According to PBE, Zr4TaC5 in I4/mmm has an average DOS within approximately ±0.2 eV of the Fermi level of 0.199 states/eV per atom. At the RPBE level, ScVC2 in R-3m ((10-10) plane strained biaxially by +1.2%) shows an average DOS within approximately ±0.2 eV of the Fermi level of 0.220 states/eV per atom and an average vF of 4.175 10⁵ m/s. At the PBEsol level, LiNbO3-type InFeO3 (+2% biaxial (11-20) strain at constant perpendicular cell length) (remark: not the ground state) shows an average DOS within approximately ±0.2 eV of the Fermi level of 0.805 states/eV per atom, a spin polarization near EF of -55.64 % and a largest local magnetic moment (spin contribution) of 3.126 Bohr magnetons. At the LDA level, β-indium sesquiselenide in R-3m shows an average DOS within approximately ±0.2 eV of the Fermi level of 0.132 states/eV per atom. At the PBE level, MoRu in P4/mmm shows an average DOS within approximately ±0.2 eV of the Fermi level of 1.060 states/eV per atom and an average vF of 6.033 10⁵ m/s. At the PBE level, TaRu in P4/mmm shows an average DOS within approximately ±0.2 eV of the Fermi level of 1.013 states/eV per atom and an average vF of 4.788 10⁵ m/s. At the PBE level, Au5Bi in R32 (+0.8% [1-100] uniaxial strain) shows an average DOS within approximately ±0.2 eV of the Fermi level of 0.256 states/eV per atom, an E(ε) − E(0) of -0.011 meV/atom and a longitudinal stress in uniaxial tension (+) or compression (−) of -0.046 GPa. According to PBE, PtFe in R-3m (shear strain of +1.5% between the [0001] and [1-100] directions) has an average DOS within approximately ±0.2 eV of the Fermi level of 0.814 states/eV per atom, an average vF of 4.261 10⁵ m/s, a spin polarization near EF of -54.44 %, a largest local magnetic moment (spin contribution) of 2.933 Bohr magnetons, an E(ε) − E(0) of 0.680 meV/atom and a shear stress τ of 1.019 GPa. When unstrained PtFe (CuAuI type, P4/mmm) is measured, the ordered moment is 2.8 μB (for Fe, 300 K, ordered, moment parallel to c, neutron diffraction). According to r2SCAN, carborundum in I-4m2 ((001) plane strained biaxially by -1%) has an average DOS within approximately ±0.2 eV of the Fermi level of 0.199 states/eV per atom and an average of the two in-plane principal stresses (tension taken as positive) of -2.221 GPa. According to LDA, Na2GaBC2 in P-6m2 has an average DOS within approximately ±0.2 eV of the Fermi level of 0.140 states/eV per atom. At the LDA level, HfZrW4 in F-43m (+4.5% biaxial (001) strain at constant perpendicular cell length) shows an average DOS within approximately ±0.2 eV of the Fermi level of 0.474 states/eV per atom. At the PBEsol level, HfPd in Pm-3m shows an average DOS within approximately ±0.2 eV of the Fermi level of 0.883 states/eV per atom and an average vF of 5.732 10⁵ m/s. At the PBEsol level, WMoN in I41md (+2% uniaxial strain along [110], other dimensions held) shows an average DOS within approximately ±0.2 eV of the Fermi level of 0.628 states/eV per atom, an E(ε) − E(0) of 7.993 meV/atom and a longitudinal stress in uniaxial tension (+) or compression (−) of 10.86 GPa. At the PBEsol level, Co4HfZrSi4 in C2/m (-2.4% biaxial strain in the (001) plane, other dimensions held) shows an average DOS within approximately ±0.2 eV of the Fermi level of 0.490 states/eV per atom, an E(ε) − E(0) of 24.72 meV/atom and an average of the two in-plane principal stresses (tension taken as positive) of -13.06 GPa. At the LAK level, BiVO4 in P-4m2 (on the lattice of BiNbO4) shows an average DOS within approximately ±0.2 eV of the Fermi level of 0.275 states/eV per atom and a largest local magnetic moment (spin contribution) of 0.978 Bohr magnetons. According to LDA, NbTaSi2 in Cmmm (remark: doubtful) has an average DOS within approximately ±0.2 eV of the Fermi level of 0.461 states/eV per atom.